Simulation summary

formula & space group & method & result \\
\hline
DyPd2Ge2 & I4/mmm & r2SCAN & nearest neighbours (Ge–Ge) 2.41 Å; nearest neighbours (Pd–Ge) 2.50 Å; nearest neighbours (Dy–Ge) 3.22 Å \\
YTa2B6 & P6/mmm & r2SCAN & nearest neighbours (B–B) 1.75 Å; nearest neighbours (Ta–B) 2.50 Å; nearest neighbours (Y–B) 2.53 Å \\
Tl2VI4Cl2 & C2/m & r2SCAN+U+rVV10 & nearest neighbours (V–Cl) 2.21 Å; nearest neighbours (V–I) 2.78 Å; nearest neighbours (Tl–I) 3.49 Å \\
YRhO3 & C2/c & r2SCAN & nearest neighbours (Rh–O) 2.00 Å; nearest neighbours (Y–O) 2.23 Å \\
GdPd2In & Fm-3m & r2SCAN & nearest neighbours (Gd–Pd) 2.94 Å; nearest neighbours (Pd–In) 2.94 Å \\
K3Ag2PbF9 & P-3m1 & r2SCAN & nearest neighbours (Pb–F) 2.22 Å; nearest neighbours (Ag–F) 2.25 Å; nearest neighbours (K–F) 2.73 Å \\
LaRuGeSi2 & I4mm & r2SCAN & nearest neighbours (Ru–Si) 2.36 Å; nearest neighbours (Ru–Ge) 2.44 Å; nearest neighbours (La–Ge) 3.13 Å \\
TiAuGaAl & Pmmm & r2SCAN & nearest neighbours (Au–Al) 2.76 Å; nearest neighbours (Ti–Ga) 2.76 Å \\
Pd5HgS & P4/mmm & r2SCAN & nearest neighbours (Pd–S) 2.45 Å; nearest neighbours (Pd–Hg) 2.81 Å \\
ScMg2Zn & I4/mmm & r2SCAN & nearest neighbours (Sc–Zn) 2.79 Å; nearest neighbours (Mg–Zn) 2.83 Å; nearest neighbours (Mg–Mg) 3.17 Å \\
Y2ScPdGa3Ge2 & Amm2 & r2SCAN & nearest neighbours (Pd–Ga) 2.61 Å; nearest neighbours (Ga–Ge) 2.67 Å; nearest neighbours (Sc–Pd) 2.72 Å; nearest neighbours (Y–Pd) 2.92 Å \\
Sr2NiSn8 & P4/mmm & r2SCAN & nearest neighbours (Ni–Sn) 2.80 Å; nearest neighbours (Sn–Sn) 2.94 Å; nearest neighbours (Sr–Sn) 3.36 Å \\
K3EuSi3O8(OH)2 & Pnma & r2SCAN & nearest neighbours (H–O) 1.00 Å; nearest neighbours (Si–O) 1.60 Å; nearest neighbours (Eu–O) 2.25 Å; nearest neighbours (K–O) 2.65 Å \\
LiTe2F9 & P-1 & r2SCAN & nearest neighbours (Te–F) 1.84 Å; nearest neighbours (Li–F) 1.97 Å \\
FeNi3Pt4 & I4/mmm & r2SCAN & nearest neighbours (Ni–Pt) 2.62 Å; nearest neighbours (Fe–Pt) 2.63 Å \\
ScCu12 & I4/mmm & r2SCAN & nearest neighbours (Cu–Cu) 2.37 Å; nearest neighbours (Sc–Cu) 2.93 Å \\
Rb3Hg2Br5Cl2 & I4/mmm & r2SCAN+rVV10 & nearest neighbours (Hg–Cl) 2.57 Å; nearest neighbours (Hg–Br) 2.78 Å; nearest neighbours (Rb–Cl) 3.19 Å; nearest neighbours (Rb–Br) 3.55 Å \\
Y6In5Sn & Immm & r2SCAN & nearest neighbours (Y–In) 3.22 Å; nearest neighbours (Y–Sn) 3.23 Å \\
MnAu6Ge & I4/mmm & r2SCAN & nearest neighbours (Au–Au) 2.82 Å; nearest neighbours (Mn–Au) 2.83 Å; nearest neighbours (Au–Ge) 2.84 Å \\
Rb2Si2S5 & C2/c & r2SCAN+rVV10 & nearest neighbours (Si–S) 2.03 Å; nearest neighbours (Rb–S) 3.26 Å \\
ScMgZr2C & P4/mmm & r2SCAN & nearest neighbours (Sc–C) 2.29 Å; nearest neighbours (Zr–C) 2.30 Å; nearest neighbours (Mg–Zr) 3.25 Å \\
Ni5AlTe2 & I4/mmm & r2SCAN+rVV10 & nearest neighbours (Ni–Al) 2.47 Å; nearest neighbours (Ni–Ni) 2.47 Å; nearest neighbours (Ni–Te) 2.48 Å \\
Na3MnRh2S6 & C2/m & r2SCAN & nearest neighbours (Rh–S) 2.40 Å; nearest neighbours (Mn–S) 2.42 Å; nearest neighbours (Na–S) 2.75 Å \\
K6CdBr8 & Fm-3m & r2SCAN+rVV10 & nearest neighbours (Cd–Br) 2.82 Å; nearest neighbours (K–Br) 3.24 Å \\
CuZn(SeO3)2 & P21/c & r2SCAN+U & nearest neighbours (Se–O) 1.71 Å; nearest neighbours (Zn–O) 1.94 Å; nearest neighbours (Cu–O) 1.98 Å \\
Cs2BeHfS4 & Fddd & r2SCAN+rVV10 & nearest neighbours (Be–S) 2.18 Å; nearest neighbours (Hf–S) 2.36 Å; nearest neighbours (Cs–S) 3.54 Å \\
V2FeRh & Pmma & r2SCAN & nearest neighbours (V–Fe) 2.47 Å; nearest neighbours (V–Rh) 2.61 Å \\
Cs2CdBiH & P21/m & r2SCAN+rVV10 & nearest neighbours (Cd–H) 1.87 Å; nearest neighbours (Cd–Bi) 2.86 Å; nearest neighbours (Cs–H) 3.15 Å \\
Sc6NpO12 & R-3 & r2SCAN+U & nearest neighbours (Np–O) 2.05 Å; nearest neighbours (Sc–O) 2.06 Å \\
LiCuPa2Se6 & P1 & r2SCAN+rVV10 & nearest neighbours (Cu–Se) 2.34 Å; nearest neighbours (Li–Se) 2.60 Å; nearest neighbours (Pa–Se) 2.73 Å \\
RbPbP & P3m1 & r2SCAN+rVV10 & nearest neighbours (Pb–P) 2.74 Å; nearest neighbours (Rb–P) 3.28 Å \\
Cs2PbZn2S4 & C2/m & r2SCAN+rVV10 & nearest neighbours (Zn–S) 2.27 Å; nearest neighbours (Pb–S) 2.94 Å; nearest neighbours (Cs–S) 3.47 Å \\